First-principles data

At the r²SCAN+rVV10 level, Li2MnTeO6 [P-31c, no. 163] shows a G-modulus of 42 GPa and a Young's modulus (Y) of 111 GPa.